- interstitial Ru in amorphous ZrSiO4, charge state +1, EF at midgap, averaged over the lowest-energy site of each cell: DD-PBE0 on r2SCAN geometries (remark: not checked against measurements; a learned potential made the glass) solution energy relative to a free Ru atom -3.16 eV
- amorphous Ga-Zn mixed oxide with a molar Ga-to-Zn ratio of 1:5, Zn atom (bonded to 4 O; 2.63 Å from the defect) at interstitial H (charge -1; as a hydroxyl; nearest metals Zn at 2.5 Å, Zn at 2.5 Å, Zn at 2.6 Å, Zn at 2.6 Å and Zn at 2.9 Å): HSE06 on r2SCAN geometries (remark: such values missed their lab check; a learned potential made the glass; it may ionize in a larger cell; metals trap two of the electrons, and in HSE06 such forms are almost never as stable as charge +1; includes a lasting rearrangement of the glass) C_Q(⁶⁷Zn) 25.3 MHz
- gaseous Hf(NMe2)(OH)3, name: (dimethylamido)trihydroxohafnium: G0W0@ωB97X-D3(BJ)//ωB97X-D3(BJ) (remark: not checked against measurements) EB of occupied level 13 (numbered from the HOMO, degenerate levels grouped) 19.7 eV, EB of occupied level 14 (numbered from the HOMO, degenerate levels grouped) 22.6 eV, EB of occupied level 15 (numbered from the HOMO, degenerate levels grouped) 26.9 eV, EB of occupied level 16 (numbered from the HOMO, degenerate levels grouped) 29.8 eV
- monoclinic Ga2O3, Tc-on-Ga substitution, charge +3, spin 1/2, on the Ga site with 4 O at a mean 1.84 Å, about Cs symmetry, nucleus: O with 1 Tc at 1.73 Å and 2 Ga at 2.19 to 2.20 Å, 1.73 Å from the atom with the most spin: r2SCAN on HSE06 geometries (remark: in a test radical the isotropic part was over 25% off the all-electron value) ¹⁷O A_iso -11.5 MHz, anisotropic ¹⁷O hyperfine coupling constant b (A∥ = a + 2b) -15.4 MHz
- Mo(110) with no preadsorbed species, band of the symmetric C-H stretch of CH2 bonded to C and three Mo (one mode per cell) at the reacting site before the step Et* + H* → C2H6 (earlier: C2H6 dissociates at a bond to H), cell area 1.1 nm²: r2SCAN+rVV10 (remark: such values missed their lab check in r2SCAN+rVV10) band position (harmonic approximation) 2668 1/cm, vibrational wavenumber in the harmonic approximation with hydrogen exchanged for deuterium 1939 1/cm
- reaction 2 WOF4(g) + B2H6(g) → W(s) + WO2F2(g) + 2 BF3(g) + 3 H2(g): rev-vdW-DF2 (remark: this method missed its lab check, putting depositions too far uphill) electronic energy of reaction -2.86 eV, thermodynamic driving force as ΔG of reaction at 200 °C, each gas at 1 bar -4.91 eV, thermodynamic driving force as ΔG of reaction at 300 °C, each gas at 1 bar -5.27 eV, thermodynamic driving force as ΔG of reaction at 400 °C, each gas at 1 bar -5.63 eV
- (101) face of α-cristobalite (SiO2) bearing 4.9 single silanols (≡Si–OH) per square nanometre, reaction O-H* + SiCl4 + MeNH2 → O-SiCl3* + MeNH2·HCl (first ligand exchange), 1.63 nm² supercell: r2SCAN+rVV10 (remark: this method missed its lab check on barriers) barrier height ΔE‡ referenced to the adsorbed reactant state 0.47 eV, energy of the activated complex with the isolated reactants taken as zero -0.90 eV, E(TS) − E(adsorbed products) 1.62 eV, maximum rise in energy from any state to a later one on the full reaction and desorption profile 1.58 eV
- BaTiO3 perovskite (2 N_O + 1 O vacancy per 8 f.u.), lowest-energy configuration found, zero stress, space group P1, pseudocubic axes a ≤ b ≤ c, single-domain response at 0 K and constant strain: DFT (LDA) (remark: the same calculation in r2SCAN+rVV10 missed its lab check; a very soft mode makes the permittivity uncertain along one axis; functionals disagree over twofold along one direction; the cell is polar, so this may be a frozen ferroelectric's response) minimum eigenvalue of the total (electronic + ionic) dielectric tensor 45.7, intermediate principal component of the diagonalized static dielectric tensor 83.6, largest principal component of the total (electronic + ionic) static dielectric tensor 830
- clean Si(001)-2×1, band of the Ge-H stretch of GeH bonded to three Si (one mode per cell) at the reacting site after the step H2O(g) → OH* + H* (at neighbouring atoms of two dimers in one row (bare Ge and bare Ge)), 2.4 nm² cell: DFT-PBEsol (remark: not checked against measurements; the product may have lower forms; rough, from few k-points) integrated IR absorption intensity per cell, summed over both in-plane polarisations 11 km/mol
- short-circuited RuO2(100)/Pca2_1-Hf0.5Zr0.5O2(001)/RuO2(100) heterostructure with each electrode terminated by its O plane, 8 cation planes thick, ordered alloy, rutile RuO2 strained to fit the film, abrupt single-domain model, polarization counted from cubic fluorite, with 1/2 O removed and 1/2 N added for each outermost cation at its top interface, at the top electrode: PBEsol with a finer k-mesh on r2SCAN+rVV10 geometries (remark: the same calculation in r2SCAN+rVV10 missed its lab check; an electrode reconstructed; sensitive to spin; includes any change in the interface's bonding) electron barrier change ΔΦn upon polarization switching (away from the electrode minus toward it) 0.87 eV
- a single Sb adatom on bare α-Al2O3(0001): transition-state theory on HSE06//r2SCAN+rVV10 with r2SCAN+rVV10's prefactor (remark: the same calculation in r2SCAN+rVV10 missed its lab check on barriers) Γ_hop per path in the easiest direction at 25 °C 410 s⁻¹, Γ_hop per path in the easiest direction at 100 °C 35000 s⁻¹, Γ_hop per path in the easiest direction at 250 °C 5.7e+06 s⁻¹, Γ_hop per path in the easiest direction at 400 °C 9.6e+07 s⁻¹
- Sn:ZrO2 in the antipolar Pbca phase, 6.25 cation% Sn, film constrained in plane to the (001) net of the polar phase, biaxially strained by 0%, own lowest-energy orientation, alloy modeled by one Zr30Sn2O64 SQS: HSE06 on r2SCAN+rVV10 geometries (remark: not checked against measurements) calculated VBM–CBM gap (counting any defect levels) 5.29 eV
- HfN (Fm-3m), Ge migration by the vacancy mechanism, on Hf's site, paired with a vacancy of Hf: PBEsol on r2SCAN geometries (remark: not checked against measurements) solute–vacancy binding energy (positive = attractive) 0.08 eV
- HfF4(100), ligand transfer F* + SiBr4 → Br* + SiFBr3, which hands Br to a top Hf atom (originally bonded to 6 F), 1.52 nm² surface cell: rev-vdW-DF2//r2SCAN+rVV10 (remark: not checked against measurements; the product has a lower form) overall reaction energy, separated reactants to separated products 0.18 eV, reaction energy of the product desorption step 0.59 eV
- baddeleyite-type hafnium oxide, defect pair of a Nb-on-Hf substitution and a La-on-Hf substitution (Nb_Hf–La_Hf), charge +2, spin 1, about C1 symmetry, nucleus: O with 2 Hf at 2.04 to 2.09 Å, 1 O at 2.09 Å and 1 La at 2.35 Å, 6.05 Å from the atom with the most spin: DFT-HSE06 atomic p spin population ρp (PAW sphere) 0.402 electrons
- Ni(iPr-amd)2 adsorbed on Al/Ni-terminated NiAl(110) precovered with 12.2 Al per nm², 1.64 nm² cell, iPr-amd: N,N'-diisopropylacetamidinate: RPBE//rev-vdW-DF2 (remark: the same calculation in rev-vdW-DF2 missed its lab check on clean surfaces; the surface itself rearranges) Ead (negative = bound) -0.65 eV